DFT results

GGA-PBE predicts that ordered Zr$_{0.25}$Ti$_{0.75}$O$_{2}$ (#21) (+2.4% biaxial strain in the (010) plane, other dimensions held) (remark: doubtful) has a hole mass (harmonic mean over directions) of 2.633 m_e and an energy relative to the unstrained cell of 18.61 meV/atom.

GGA-PBEsol predicts that RbAlPBr (#9) (remark: doubtful) has a hole mass (harmonic mean over directions) of 2.078 m_e.

GGA-PBEsol predicts that ordered Ge$_{0.5}$Si$_{0.5}$O$_{2}$ (#4) (+1% biaxial strain in the (001) plane) has a hole mass (harmonic mean over directions) of 2.426 m_e.

GGA-PBE gives Pb2HfTiO6 (P4mm) (-2% biaxial strain in the (001) plane) a hole mass (harmonic mean over directions) of 0.548 m_e, an energy relative to the unstrained cell of 4.755 meV/atom and a mean in-plane stress, positive in tension of -2.376 GPa.